Simulation summary

Ba$_2$O$_4$Ti in I4/mmm | HSE06 | calculated min. direct gap: 3.47 eV | bandgap calculated with spin–orbit coupling (SOC): 3.29 eV
Al$_4$CuPd$_3$Sr$_2$ in P$\bar{4}$m2 | r2SCAN | occupation n_4d per Pd atom: 9.4 | centroid of the occupied Pd 4d PDOS (E$_F$ = 0): -3.61 eV | occupation n_3d per Cu atom: 9.8 | centroid of the occupied Cu 3d PDOS (E$_F$ = 0): -3.35 eV | occupation n_3p per Al atom: 2.3 | centroid of the occupied Al 3p PDOS (E$_F$ = 0): -2.61 eV